Computed values

1. triclinic MnCrIn2O6 in No. 1, P replacing O (site 4 of 6), 1-in-18 replacement: LDA computed gap between filled and empty levels 0.167 eV
2. rhombohedral Pb2HgSr4 in No. 166, Ge replacing Pb, 1-in-8 replacement: PBEsol computed gap between filled and empty levels 0.032 eV
3. GaAlSb2 in C222, neutral Sb-on-Ga antisite (site 1 of 2), 24-atom cell: HSE06 computed gap between filled and empty levels 0.000 eV
4. triclinic Tl2Cd3Sb3 in No. 2, Se replacing Sb (next to 3 Cd and 1 Sb), 1-in-12 replacement: PBEsol computed gap between filled and empty levels 0.000 eV
5. monoclinic copper(II) pyroarsenate in No. 15, Cl replacing O (site 1 of 4), 1-in-28 replacement: B3PW91 (remark: not the ground state) computed gap between filled and empty levels 0.000 eV, net spin moment of the cell 7 μB, largest spin moment on one atom 0.688 μB
6. trigonal SnGe11 in No. 157, neutral Ge-site vacancy (site 3 of 5), supercell of 36 atoms: HSE06 computed gap between filled and empty levels 0.000 eV
7. In4P2AsSb in Cm, C substituting for As (site 2 of 2), 1 in 6: HSE06 computed gap between filled and empty levels 0.000 eV
8. cubic AlCoMn2 in No. 216, Ru replacing Co, 1-in-8 replacement: HSE06 (remark: doubtful: the moment doesn't fit the electron count, so bands are partly filled on this k-mesh) computed gap between filled and empty levels 0.000 eV, net spin moment of the cell 64.25 μB, largest spin moment on one atom 3.781 μB
9. triclinic CaGe2O5, Cr replacing Ca, 1-in-4 replacement: HSE06 computed gap between filled and empty levels 2.426 eV, net spin moment of the cell 4 μB, largest spin moment on one atom 3.339 μB
10. triclinic YNaP2S6 in No. 2, neutral P-site vacancy (site 1 of 2), supercell of 40 atoms: LDA computed gap between filled and empty levels 0.295 eV
11. monoclinic TaVO4 in No. 13: HISS computed gap between filled and empty levels 3.944 eV, largest spin moment on one atom 1.673 μB
12. K2CdAsH in P21/m, Ga substituting for Cd, 1 in 8: HSE06 computed gap between filled and empty levels 0.000 eV
13. trigonal SnGe5 in No. 156, neutral Ge-site vacancy (site 3 of 10), supercell of 48 atoms: HSE06 (remark: doubtful: the moment doesn't fit the electron count, so bands are partly filled on this k-mesh) computed gap between filled and empty levels 0.000 eV, net spin moment of the cell 1.5 μB, largest spin moment on one atom 0.219 μB
14. orthorhombic InS in Pnnm, Rh substituting for In, 12.5% Rh: rev-vdW-DF2 computed gap between filled and empty levels 0.000 eV
15. rhombohedral GaIn3TeSe3 in No. 160, Sn replacing Ga, 1-in-4 replacement: HSE06+D3(BJ) computed gap between filled and empty levels 0.000 eV
16. wurtzite indium(III) nitride, W replacing In, 1-in-18 replacement: PBEsol computed gap between filled and empty levels 0.000 eV